DFT results

[HSE06 on r2SCAN geometries] amorphous Ga-Zn mixed oxide with a molar Ga-to-Zn ratio of 1:2, Zn atom (bonded to 5 O; 3.81 Å from the defect) at an O vacancy holding two H (charge 0; as two H on metals; the missing O was bonded to 1 Ga and 3 Zn; nearest metals Ga at 1.7 Å, Zn at 2.2 Å, Zn at 2.4 Å, Zn at 2.5 Å and Zn at 3.3 Å) (remark: such values missed their lab check; a learned potential made the glass; includes a lasting rearrangement of the glass): quadrupole coupling C_Q of ⁶⁷Zn = -13.6 MHz
[HSE06 on r2SCAN geometries] amorphous indium gallium zinc oxide with an atomic ratio of In:Ga:Zn = 1:3:6, Zn atom (bonded to 4 O; 3.42 Å from the defect) at an O vacancy with one H 4.0 Å away (charge -1; as H on metal; the missing O was bonded to 2 Ga and 2 Zn; the metals nearest to the vacant site are Ga at 1.3 Å, Zn at 1.8 Å, Zn at 2.0 Å, Zn at 3.1 Å and Ga at 3.6 Å) (remark: such values missed their lab check; a learned potential made the glass; metals trap two of the electrons, and in HSE06 such forms are almost never as stable as charge +1; includes a lasting rearrangement of the glass): quadrupole coupling C_Q of ⁶⁷Zn = 26.3 MHz
[HSE06 on r2SCAN geometries] amorphous Ga-Zn mixed oxide with a molar Ga-to-Zn ratio of 1:5, Zn atom (bonded to 4 O at 1.94 to 2.05 Å) (the higher in coupling of 2 such), pristine, quenched model 6 (remark: such values missed their lab check; a learned potential made the glass; the sign means little, as η is near 1): quadrupole coupling C_Q of ⁶⁷Zn = 22.0 MHz
[r²SCAN] amorphous In-Zn mixed oxide with a molar In-to-Zn ratio of 1:5, Zn atom (bonded to 5 O at 2.00 to 2.24 Å), pristine, quenched model 4 (remark: such values missed their lab check; a learned potential made the glass): quadrupole coupling C_Q of ⁶⁷Zn = 9.9 MHz, field-gradient asymmetry η = 0.58
[HSE06 on r2SCAN geometries] amorphous Ga-Zn oxide (Ga:Zn = 5:1), Zn atom (bonded to 3 O; to 4 O without the defect; 2.59 Å from the defect) at an O vacancy (charge 0; the missing O was bonded to 2 Ga and 1 Zn; nearest metals Ga at 1.6 Å, Ga at 1.7 Å, Zn at 2.6 Å, Ga at 3.0 Å and Ga at 3.3 Å) (remark: such values missed their lab check; a learned potential made the glass): quadrupole coupling C_Q of ⁶⁷Zn = 43.2 MHz
[LAK on r2SCAN geometries] amorphous In-Zn oxide (In:Zn = 1:2), Zn atom (bonded to 5 O; to 4 O without the defect; 3.86 Å from the defect) at an O vacancy holding two H (charge 0; as two H on metals; the missing O was bonded to 2 In and 1 Zn; nearest metals Zn at 1.8 Å, In at 1.9 Å, In at 2.4 Å, In at 3.1 Å and Zn at 3.6 Å) (remark: such values missed their lab check; a learned potential made the glass): quadrupole coupling C_Q of ⁶⁷Zn = -20.4 MHz
[HSE06 on r2SCAN geometries] amorphous In-Zn mixed oxide with a molar In-to-Zn ratio of 5:1, Zn atom (bonded to 4 O; 3.00 Å from the defect) at an O vacancy holding two H (charge 0; as two H on metals; the missing O was bonded to 3 In; nearest metals In at 2.0 Å, In at 2.1 Å, In at 2.2 Å, In at 3.3 Å and Zn at 3.3 Å) (remark: such values missed their lab check; a learned potential made the glass): quadrupole coupling C_Q of ⁶⁷Zn = -13.1 MHz
[r²SCAN] amorphous indium gallium zinc oxide with an atomic ratio of In:Ga:Zn = 1:1:2, Zn atom (bonded to 4 O; 2.78 Å from the defect) at an O vacancy with one H 2.2 Å away (charge -1; as H on metal; the missing O was bonded to 2 Ga and 1 Zn; the metals nearest to the vacant site are Ga at 1.6 Å, Zn at 1.7 Å, Ga at 2.7 Å, Zn at 3.1 Å and Zn at 3.2 Å) (remark: such values missed their lab check; a learned potential made the glass; metals trap two of the electrons, and in HSE06 such forms are almost never as stable as charge +1; includes a lasting rearrangement of the glass): quadrupole coupling C_Q of ⁶⁷Zn = 10.8 MHz, field-gradient asymmetry η = 0.59
[r²SCAN] amorphous In-Zn mixed oxide with a molar In-to-Zn ratio of 1:1, Zn atom (bonded to 4 O; 2.40 Å from the defect) at interstitial H (charge +1; as a hydroxyl; nearest metals In at 2.4 Å, Zn at 2.4 Å, In at 2.7 Å, Zn at 2.7 Å and In at 2.7 Å) (remark: such values missed their lab check; a learned potential made the glass): quadrupole coupling C_Q of ⁶⁷Zn = 18.1 MHz, field-gradient asymmetry η = 0.83
[LAK on r2SCAN geometries] amorphous Ga-Zn oxide (Ga:Zn = 1:1), Zn atom (neighbours O at 1.88, 1.93, 2.01 and 2.25 Å; nearest metal Ga at 2.84 Å; 2.48 Å from the defect) at interstitial H (charge +1; as a hydroxyl; nearest metals Ga at 2.3 Å, Zn at 2.4 Å, Zn at 2.5 Å, Ga at 2.7 Å and Ga at 2.8 Å) (remark: such values missed their lab check; a learned potential made the glass): quadrupole coupling C_Q of ⁶⁷Zn = -37.2 MHz, field-gradient asymmetry η = 0.73
[r²SCAN] amorphous indium gallium zinc oxide with an atomic ratio of In:Ga:Zn = 10:1:1, Zn atom (bonded to 5 O; 3.84 Å from the defect) at an O vacancy (charge 0; the missing O was bonded to 3 In and 1 Ga; nearest metals Ga at 1.7 Å, In at 1.9 Å, In at 2.4 Å, In at 2.9 Å and In at 3.5 Å) (remark: such values missed their lab check; a learned potential made the glass): quadrupole coupling C_Q of ⁶⁷Zn = 15.3 MHz, field-gradient asymmetry η = 0.26
[HSE06 on r2SCAN geometries] amorphous indium gallium zinc oxide with an atomic ratio of In:Ga:Zn = 2:1:3, Zn atom (bonded to 4 O; 3.90 Å from the defect) at interstitial H (charge -1; as a hydroxyl; nearest metals Zn at 2.3 Å, Zn at 2.3 Å, Zn at 2.5 Å, Zn at 2.6 Å and Zn at 2.8 Å) (remark: such values missed their lab check; a learned potential made the glass; metals trap two of the electrons, and in HSE06 such forms are almost never as stable as charge +1; includes a lasting rearrangement of the glass): quadrupole coupling C_Q of ⁶⁷Zn = 20.9 MHz
[r²SCAN] amorphous In-Zn oxide (In:Zn = 2:1), Zn atom (bonded to 4 O; 3.05 Å from the defect) at an O vacancy (charge 0; the missing O was bonded to 3 In; nearest metals In at 1.9 Å, In at 2.0 Å, In at 2.5 Å, Zn at 3.0 Å and Zn at 3.1 Å) (remark: such values missed their lab check; a learned potential made the glass): quadrupole coupling C_Q of ⁶⁷Zn = -17.7 MHz, field-gradient asymmetry η = 0.79
[HSE06 on r2SCAN geometries] amorphous In-Zn mixed oxide with a molar In-to-Zn ratio of 1:3, Zn atom (bonded to 4 O at 1.98 to 2.04 Å), pristine, quenched model 5 (remark: such values missed their lab check; a learned potential made the glass; the sign means little, as η is near 1): quadrupole coupling C_Q of ⁶⁷Zn = -15.8 MHz
[r²SCAN] amorphous In-Ga-Zn oxide (In:Ga:Zn = 1:4:1), Zn atom (bonded to 4 O; 3.23 Å from the defect) at an O vacancy holding one H (charge -1; as H on metal; the missing O was bonded to 2 Ga and 1 Zn; nearest metals Ga at 1.5 Å, Ga at 1.5 Å, Zn at 2.1 Å, Zn at 3.5 Å and Zn at 3.6 Å) (remark: such values missed their lab check; a learned potential made the glass; metals trap two of the electrons, and in HSE06 such forms are almost never as stable as charge +1): quadrupole coupling C_Q of ⁶⁷Zn = 15.8 MHz, field-gradient asymmetry η = 0.54
[LAK on r2SCAN geometries] amorphous indium gallium zinc oxide with an atomic ratio of In:Ga:Zn = 1:1:4, Zn atom (bonded to 4 O; 2.71 Å from the defect) at an O vacancy with one H 4.2 Å away (charge -1; as H on metal; the missing O was bonded to 4 Zn; the metals nearest to the vacant site are Zn at 1.5 Å, Zn at 1.7 Å, In at 2.1 Å, Zn at 2.7 Å and Zn at 3.3 Å) (remark: such values missed their lab check; a learned potential made the glass; it may ionize in a larger cell; metals trap two of the electrons, and in HSE06 such forms are almost never as stable as charge +1): quadrupole coupling C_Q of ⁶⁷Zn = 28.5 MHz
[HSE06 on r2SCAN geometries] amorphous indium gallium zinc oxide with an atomic ratio of In:Ga:Zn = 3:2:1, Zn atom (bonded to 4 O; 3.64 Å from the defect) at interstitial H (charge +1; as a hydroxyl; nearest metals In at 2.6 Å, In at 2.7 Å, In at 2.7 Å, Ga at 2.8 Å and In at 3.0 Å) (remark: such values missed their lab check; a learned potential made the glass): quadrupole coupling C_Q of ⁶⁷Zn = 23.3 MHz
[r²SCAN] amorphous indium gallium zinc oxide with an atomic ratio of In:Ga:Zn = 2:1:1, Zn atom (bonded to 3 O; to 4 O without the defect; 3.50 Å from the defect) at an O vacancy with one H 2.1 Å away (charge -1; as H on metal; the missing O was bonded to 2 In and 1 Ga; the metals nearest to the vacant site are Ga at 1.5 Å, In at 1.7 Å, In at 2.3 Å, Ga at 3.8 Å and In at 3.9 Å) (remark: such values missed their lab check; a learned potential made the glass; metals trap two of the electrons, and in HSE06 such forms are almost never as stable as charge +1): quadrupole coupling C_Q of ⁶⁷Zn = 48.2 MHz, field-gradient asymmetry η = 0.74
[HSE06 on r2SCAN geometries] amorphous indium gallium zinc oxide with an atomic ratio of In:Ga:Zn = 2:1:2, Zn atom (neighbours O at 1.92, 1.95 and 2.08 Å; H at 1.62 Å; nearest metal In at 2.83 Å; 1.62 Å from the defect) at an O vacancy holding one H (charge -1; as H on metal; the missing O was bonded to 3 In and 1 Zn; nearest metals In at 1.8 Å, In at 2.2 Å, Zn at 2.2 Å, In at 2.3 Å and Zn at 3.7 Å) (remark: such values missed their lab check; a learned potential made the glass; it may ionize in a larger cell; metals trap two of the electrons, and in HSE06 such forms are almost never as stable as charge +1): quadrupole coupling C_Q of ⁶⁷Zn = 28.2 MHz, field-gradient asymmetry η = 0.16
[r²SCAN] amorphous indium gallium zinc oxide with an atomic ratio of In:Ga:Zn = 2:3:1, Zn atom (bonded to 4 O; 2.19 Å from the defect) at an O vacancy (charge 0; the missing O was bonded to 1 In, 1 Ga and 1 Zn; nearest metals In at 1.8 Å, Ga at 2.0 Å, Zn at 2.2 Å, In at 3.3 Å and In at 3.5 Å) (remark: such values missed their lab check; a learned potential made the glass; includes a lasting rearrangement of the glass): quadrupole coupling C_Q of ⁶⁷Zn = -14.9 MHz, field-gradient asymmetry η = 0.13
[HSE06 on r2SCAN geometries] amorphous Ga-Zn mixed oxide with a molar Ga-to-Zn ratio of 2:1, Zn atom (bonded to 3 O; to 4 O without the defect; 2.44 Å from the defect) at an O vacancy holding one H (charge +1; as H on metal; the missing O was bonded to 2 Ga and 1 Zn; nearest metals Ga at 2.1 Å, Zn at 2.4 Å, Ga at 2.5 Å, Ga at 2.6 Å and Zn at 3.2 Å) (remark: such values missed their lab check; a learned potential made the glass): quadrupole coupling C_Q of ⁶⁷Zn = 53.9 MHz
[r²SCAN] amorphous indium gallium zinc oxide with an atomic ratio of In:Ga:Zn = 3:1:1, Zn atom (with a share of the trapped electrons; neighbours O at 1.98 and 1.99 Å; nearest metal In at 2.55 Å; 5.41 Å from the defect) at interstitial H (charge -1; as a hydroxyl; nearest metals Ga at 2.5 Å, In at 2.7 Å, Ga at 2.7 Å, In at 2.9 Å and Ga at 3.1 Å) (remark: such values missed their lab check; a learned potential made the glass; it may ionize in a larger cell; metals trap two of the electrons, and in HSE06 such forms are almost never as stable as charge +1; includes a lasting rearrangement of the glass): quadrupole coupling C_Q of ⁶⁷Zn = 32.9 MHz, field-gradient asymmetry η = 0.14
[LAK on r2SCAN geometries] amorphous In-Ga-Zn oxide (In:Ga:Zn = 1:3:2), Zn atom (bonded to 4 O; 3.79 Å from the defect) at an O vacancy (charge +2; the missing O was bonded to 1 In, 1 Ga and 2 Zn; nearest metals Ga at 2.0 Å, Zn at 2.1 Å, Zn at 2.5 Å, In at 2.7 Å and Ga at 3.5 Å) (remark: such values missed their lab check; a learned potential made the glass; includes a lasting rearrangement of the glass): quadrupole coupling C_Q of ⁶⁷Zn = 20.8 MHz
[LAK on r2SCAN geometries] amorphous In-Ga-Zn oxide (In:Ga:Zn = 3:1:2), Zn atom (bonded to 4 O; 3.48 Å from the defect) at an O vacancy with one H 3.6 Å away (charge -1; as H on metal; the missing O was bonded to 3 In and 1 Ga; the metals nearest to the vacant site are Zn at 1.5 Å, Ga at 1.6 Å, In at 2.5 Å, Zn at 2.8 Å and Zn at 3.5 Å) (remark: such values missed their lab check; a learned potential made the glass; it may ionize in a larger cell; metals trap two of the electrons, and in HSE06 such forms are almost never as stable as charge +1): quadrupole coupling C_Q of ⁶⁷Zn = 17.3 MHz
[LAK on r2SCAN geometries] InGaZnO4 in the amorphous phase, Zn atom (bonded to 4 O; 2.84 Å from the defect) at an O vacancy holding one H (charge -1; as H on metal; the missing O was bonded to 1 In, 1 Ga and 1 Zn; nearest metals Zn at 1.7 Å, In at 1.9 Å, Ga at 2.3 Å, Ga at 2.6 Å and Ga at 3.1 Å) (remark: such values missed their lab check; a learned potential made the glass; it may ionize in a larger cell; metals trap two of the electrons, and in HSE06 such forms are almost never as stable as charge +1): quadrupole coupling C_Q of ⁶⁷Zn = 10.0 MHz
[r²SCAN] amorphous indium gallium zinc oxide with an atomic ratio of In:Ga:Zn = 5:1:6, Zn atom (neighbours O at 1.94, 2.00 and 2.01 Å; H at 1.66 Å; nearest metal Zn at 2.95 Å; 1.66 Å from the defect) at interstitial H (charge -1; as H on metal; nearest metals Zn at 1.7 Å, Zn at 1.8 Å, Zn at 2.9 Å, Zn at 2.9 Å and In at 3.1 Å) (remark: such values missed their lab check; a learned potential made the glass; usually not the lowest form at this charge): quadrupole coupling C_Q of ⁶⁷Zn = 9.4 MHz, field-gradient asymmetry η = 0.39